ordered ZnSn0.5Ge0.5O3 [#146], -0.75% biaxial strain parallel to (10-10); MACE-MPA-0+D3(BJ) (machine-learned potential); volume 11 Å³ per atom
HfTi2SiO8 [Pmmm]; DFT-PBEsol; volume 10 Å³ per atom
Ba2RuTaO6 [#123]; DFT-PBEsol; volume 13 Å³ per atom
HfVTi2O8 [#35], +1% biaxial strain parallel to (100); DFT-PBEsol; volume 11 Å³ per atom